DFT results

We ran r2SCAN+rVV10 on a surface Zr atom (bonded to 6 O, and to N of the adsorbate; 1.2 Å below the adsorbate-free surface's top heavy atom) beside the adsorbed product of the step (O)2Zr(NMe2)2* + H2O → (O)2Zr(NMe2)(OH)* + HNMe2 (earlier: Zr(NMe2)4 binds at O-H and loses NMe2 as HNMe2, then the grafted group loses NMe2 as HNMe2 to another O-H) on monoclinic ZrO₂(1̄11) hydroxylated to 4.5 bridged OH groups/nm² (θ = 0.75 nm⁻²) (remark: the product may have lower forms) and found that its smallest bonded Zr–O distance is 2.09 angstrom, its length of the longest zirconium–oxygen bond is 2.27 angstrom and its Zr–N bond length to the adsorbate is 2.32 angstrom.

When an O atom (bonded to 3 Ga at 1.89 to 1.95 Å) in amorphous Ga2O3 (defect-free, quenched sample 2) is calculated with r2SCAN with semicore states (remark: such values missed their lab check; a learned potential made the glass), the ¹⁷O NMR quadrupolar coupling parameter C_Q is 5.64 MHz.

We ran r2SCAN meta-GGA on polar orthorhombic (Pca21) Hf0.5Zr0.5O2 with Sr on 3.12% of the cation sites and compensating vacancies on 1.56% of the O sites ((111) film at -3% biaxial strain, one quasi-random Zr16Hf15SrO63 cell, single domain, axis 1 the long one and 3 along the polarization as counted from fluorite) (remark: not checked against measurements) and found that its effective thin-film piezoelectric coefficient d33,f (substrate-clamped, along the surface normal) is -6.04 pm/V.

We ran harmonic transition-state theory on RPBE//rev-vdW-DF2 on the reaction Ni(dmap)* → Ni* + dmap* on Al/Ni-terminated NiAl(110) (dmap: 1-dimethylamino-2-propoxide) and found that its log10 k_fwd (s⁻¹) at 200 °C is 3.7, its log10 k_fwd (s⁻¹) at 300 °C is 5.4, its log10 k_fwd (s⁻¹) at 400 °C is 6.6 and its log10 of the site-normalized backward rate constant in s⁻¹ at unit coverages, 300 °C is 12.0.